Calculated properties

compound; symmetry; theory; frequency of the lowest Γ-point optical mode (negative values denote imaginary frequencies) [cm-1]
monoclinic GeSH2; Cm, no. 8; optB86b-vdW; 65.99
Hg4S3Te; R3m; PET-OMAD-S (machine-learned potential); 15.20
rhombohedral sodium yttrium bismuth oxide NaYBi2O6; R3, no. 146; DFT (PBEsol); 115.3
tetragonal intermetallic VRu2Zn; P4/mmm, no. 123; MACE-MPA-0 (machine-learned potential); 138.7